Q: What does DFT-LDA give for trigonal CaScAu2Ga2 (P-3m1)?
A: The calculated bandgap is 0.00 eV.

Q: What does r2SCAN meta-GGA give for cubic MnAu2Ga (Fm-3m) (keeping the MnCu2Ga lattice)?
A: The calculated bandgap is 0.00 eV.

Task: estimate the r2SCAN meta-GGA result for rhombohedral BaCaS2 (R-3m) (keeping the SrCaS2 lattice).
Answer: calculated bandgap 2.24 eV

When AlP (F-43m) is measured, the band gap is 2.42 eV (zincblende, 300 K, indirect).
Q: What does HSE06 hybrid DFT give for zinc-blende AlP (F-43m)?
A: The calculated bandgap is 2.28 eV.

Q: What does evGW0@r2SCAN give for AgAlCl3Br (P1) (on the lattice of AgGaCl3Br)?
A: The calculated bandgap is 6.49 eV.

Task: estimate the HSE06+D3 result for rhombohedral Cu2SnBr6 (R-3).
Answer: calculated bandgap 1.62 eV

Task: estimate the HSE06 hybrid DFT result for monoclinic Li2YSbTe4 (P2/m).
Answer: calculated bandgap 1.29 eV

Task: estimate the HSE06 hybrid DFT result for VWN2 (P-62m).
Answer: calculated bandgap 0.00 eV

Task: estimate the DFT (PBEsol) result for orthorhombic CaMgAgAuGa (C2221).
Answer: calculated bandgap 0.00 eV

Task: estimate the HSE06 hybrid DFT result for tetragonal ZrTiMo (I4mm).
Answer: calculated bandgap 0.00 eV

Q: What does M06-2X give for monoclinic InGaAl2Sb2As2 (Cm)?
A: The calculated bandgap is 3.45 eV.

Q: What does HISS give for hexagonal Au5Se (P-62m)?
A: The calculated bandgap is 0.00 eV.

Task: estimate the HISS result for Cu2Sc2S3Te (C2).
Answer: calculated bandgap 1.66 eV

Q: What does HSE06 hybrid DFT give for monoclinic SrS4 (P2/m) (remark: doubtful: it relaxed to a cell whose proportions differ from the given one's by over 8%)?
A: The calculated bandgap is 0.00 eV.

Task: estimate the HSE06 hybrid DFT result for orthorhombic SnHf2SiO8 (Immm) (keeping the SnGe2SiO8 lattice).
Answer: calculated bandgap 4.29 eV

Task: estimate the WC result for Ca2Ga2O5 (Ima2).
Answer: calculated bandgap 2.38 eV

In experiments on unstrained BeSe (F-43m), the band gap is 4.2 eV.
Task: estimate the HSE06 hybrid DFT result for tetragonal BeSe (P42/mnm) (uniaxial [001] strain of +2%).
Answer: calculated bandgap 3.76 eV

Task: estimate the SOGGA result for tetragonal ZrTiRu (I4mm).
Answer: calculated bandgap 0.00 eV

Q: What does LDA (VWN) give for tetragonal ZrPt2 (I4/mmm)?
A: The calculated bandgap is 0.00 eV.

Q: What does HSE06 hybrid DFT give for hexagonal LaRu3B2 (P6/mmm)?
A: The calculated bandgap is 0.00 eV.

Task: estimate the r2SCAN meta-GGA result for hexagonal Sc2PBi (P63/mmc) (+0.5% (11-20) biaxial strain).
Answer: calculated bandgap 0.00 eV

Task: estimate the AM05 result for orthorhombic HfSn2GeO8 (Pmmm).
Answer: calculated bandgap 1.27 eV

Q: What does HSE06 hybrid DFT give for tetragonal Mg2CdZnTe4 (I-4)?
A: The calculated bandgap is 2.52 eV.

Q: What does r2SCAN meta-GGA give for tetragonal V3TiRh2 (P4mm)?
A: The calculated bandgap is 0.00 eV.

Task: estimate the HSE06 hybrid DFT result for monoclinic ScPdAu4 (C2/m).
Answer: calculated bandgap 0.00 eV

Task: estimate the HISS result for trigonal Tl2Ga2S3Te (P3m1).
Answer: calculated bandgap 0.92 eV

Q: What does PBEsol+SOC give for CuSnP2 (I-42d)?
A: The calculated bandgap is 0.00 eV.

Q: What does SOGGA give for cubic Ir7Sn (Fm-3m)?
A: The calculated bandgap is 0.00 eV.

Q: What does r2SCAN meta-GGA give for tetragonal Co3Cu (I4/mmm)?
A: The calculated bandgap is 0.00 eV.

Q: What does DFT (PBEsol) give for orthorhombic B6N5Sb (Pmm2)?
A: The calculated bandgap is 0.00 eV.

Task: estimate the r2SCAN0+SOC result for rhombohedral Ga2AlBAs4 (R3m).
Answer: calculated bandgap 1.57 eV

Q: What does DFT-LDA give for L10 ZnPt (P4/mmm) (keeping the MnPt lattice)?
A: The calculated bandgap is 0.00 eV.